Computed values

amorphous SiO2 surface carrying 4.1 × 10¹⁴ OH/cm², band of the antisymmetric Si-O stretch of OH bonded to Si (mixed with the bend of OH bonded to Si; one mode per cell) at the reacting site before the step O-H* + SiMe3Cl → O-SiMe3* + HCl, cell covering 1.5 square nanometres by DFT-PBEsol (remark: one small patch, and a learned potential made the glass) => ⟨d⟩ of the stretching bonds 1.620 angstrom